First-principles data

WC gives the (110) facet of pyrite-type SiN2 (slab thickness = 7.9 Å) an EA of 4.83 eV.
mBEEF gives the (11-20) facet of ordered Mg0.5Cd0.5Te in R3m (slab thickness = 4.6 Å) an EA of 3.26 eV.
LDA gives a sheet of Na2ZrCl6 in R-3 (1 layer) an EA of 4.62 eV.
HSE06 gives the (11-20) facet of ordered BaS0.25Se0.75 in R-3m (slab thickness = 11.5 Å) an EA of 1.86 eV.
r2SCAN predicts that the (001) facet of scandium(III) selenide (Sc2Se3) in Fddd (slab thickness = 5.7 Å) has an EA of 3.87 eV.
HLE17 predicts that an isolated sheet of chromium sulfide chloride (CrSCl) in Pmmn (1-layer) has an EA of 8.30 eV.
r2SCAN gives a (110) film of Al2Se3 (about 7 Å thick, with Te for the outermost Se) an EA of 3.56 eV.
LDA gives the (100) surface of Ba4CaF10 in I4/m (9.5 Å film) an EA of 0.48 eV.
SCAN+rVV10 gives the (100) facet of Nb1 O4 Ru1 in P-42_1m (slab thickness = 9.6 Å) an EA of 6.40 eV.
r2SCAN+D3(BJ) predicts that the (001) surface of Cu2HfSSe2 in C2/m (19.9 Å film) has an EA of 3.77 eV.
r2SCAN gives the (010) surface of Al2PN in Cm (5.2 Å film) an EA of 3.59 eV.
vdW-DF-cx predicts that the (100) surface of PbSnS2 in Pmmn (4.1 Å film) has an EA of 3.41 eV.
mTASK predicts that the (010) surface of GaAlAsSb in Pmm2 (10.5 Å film) has an EA of 3.59 eV.
HSE06 predicts that the (010) facet of Cs1 F6 La1 Rb2 in C2/m (slab thickness = 14.0 Å) has an EA of 1.33 eV.
LDA predicts that the (11-20) surface of HgPbO3 in R-3 (11.6 Å film) has an EA of 6.73 eV.
r2SCAN+D3(BJ)-ATM predicts that the (010) facet of lithium orthotantalate (Li3TaO4) in C2/m (slab thickness = 6.1 Å) has an EA of 2.20 eV.